- SrMn$_2$Sb$_2$ [P$\bar{3}$m1]: r2SCAN+rVV10 bulk modulus 46 GPa
- Dy$_5$InGe$_2$ [I4/mcm]: r²SCAN bulk modulus 64 GPa
- Nb$_8$Rh$_{23}$Bi [P4/mmm]: r²SCAN bulk modulus 259 GPa
- Tl6SnBr8 [R-3]: r2SCAN+rVV10 bulk modulus 21 GPa
- ilmenite CoMnO$_3$: r2SCAN+U bulk modulus 194 GPa
- La$_2$Rh$_2$In [P4/mbm]: r²SCAN bulk modulus 85 GPa
- Sc2C [P-3m1]: r2SCAN+D4 bulk modulus 84 GPa
- BaMo(AsO$_4$)$_2$ [C2/m]: r2SCAN+U bulk modulus 58 GPa
- mullite-type PrMn$_2$O$_5$: r2SCAN+U bulk modulus 167 GPa
- NaCuZrSe$_3$ [Pnma]: r²SCAN bulk modulus 38 GPa
- NiPSe$_3$ (nickel phosphorus triselenide) [C2/m]: r2SCAN+rVV10 bulk modulus 36 GPa
- LaAu$_7$Al$_5$ [Imm2]: r²SCAN bulk modulus 111 GPa
- Sr$_4$PdCd$_3$ [P4/mmm]: r2SCAN+rVV10 bulk modulus 33 GPa
- Zn$_8$AsP$_7$Se$_8$S$_{16}$ [Cm]: r2SCAN+D4 bulk modulus 32 GPa
- ZrNBr [Pmmn]: r2SCAN+rVV10 bulk modulus 43 GPa
- Zr$_2$CuSb$_3$ [P2$_1$/m]: r2SCAN+rVV10 bulk modulus 92 GPa